Calculated properties

- Ni2AgAsO6 [R3], neutral As vacancy (V_{As}), 40-atom supercell: r2SCAN net spin magnetisation per cell 9 Bohr magnetons, highest spin magnetic moment among all atomic sites 1.612 Bohr magnetons
- tialite (TiAl2O5), Te incorporated on the Al sublattice (Te_{Al}), substitution level 1/12: PBEsol (remark: doubtful: the moment doesn't fit the electron count, so bands are partly filled on this k-mesh) net spin magnetisation per cell 0.523 Bohr magnetons, highest spin magnetic moment among all atomic sites 0.318 Bohr magnetons
- MgCaSbI, Ag incorporated on the Ca sublattice (Ag_{Ca}) in a sheet, substitution level 1/8: sX-LDA (remark: doubtful) net spin magnetisation per cell 0.000 Bohr magnetons, highest spin magnetic moment among all atomic sites 0.000 Bohr magnetons
- Ba2ZrFeO6 (barium zirconium iron oxide) [Fm-3m], La incorporated on the Ba sublattice (La_{Ba}), substitution level 1/6: HSEsol (remark: doubtful: the run may have ended in a false, metastable or unconverged electronic or spin state) net spin magnetisation per cell 5 Bohr magnetons, highest spin magnetic moment among all atomic sites 1.854 Bohr magnetons
- H2FePO5 [C2/c], N incorporated on the O sublattice (N_{O}) (next to 2 H), 10% N doping: TASK (remark: not the ground state) net spin magnetisation per cell 9 Bohr magnetons, highest spin magnetic moment among all atomic sites 4.140 Bohr magnetons
- orthorhombic ZrCaO3, As incorporated on the O sublattice (As_{O}) (4-fold site), substitution level 1/24: LDA (VWN) net spin magnetisation per cell 1 Bohr magnetons, highest spin magnetic moment among all atomic sites 0.408 Bohr magnetons
- Cs2KIrO6 (cesium potassium iridium oxide) [Fm-3m], Cl incorporated on the O sublattice (Cl_{O}), substitution level 1/24: PBEsol (remark: doubtful) net spin magnetisation per cell 0.250 Bohr magnetons, highest spin magnetic moment among all atomic sites 0.074 Bohr magnetons
- 8H-ZnS, Ir incorporated on the Zn sublattice (Ir_{Zn}) (site 4 of 4), substitution level 1/24: r2SCAN net spin magnetisation per cell 3 Bohr magnetons, highest spin magnetic moment among all atomic sites 1.544 Bohr magnetons